Compound; Symmetry; Method; Atomic volume [A^3/atom]
Ca2NiCoN2; P42/mnm; r2SCAN; 14.7
HfMoTc2; Fm-3m; r2SCAN; 15.9
MgNiP2O7; Cc; r2SCAN+U; 10.8
Ti3N2Se; P-6m2; r2SCAN; 11.8
HoScB4; P6/mmm; r2SCAN; 10.9
V4WO9; P-1; r2SCAN+U; 12.6
Y4Mg3In14Sn3N24; P3; r2SCAN; 15.2
Cu4Ge2HI4Br; P-3m1; HSEsol; 26.0
Fe3Cu2Au3; P4/mmm; r2SCAN; 14.0
InSiSe3; P-31m; r2SCAN+rVV10; 25.0
GdCuO2; I41/amd; r2SCAN; 15.2
Rh3Sn2Bi; P-62m; r2SCAN; 20.3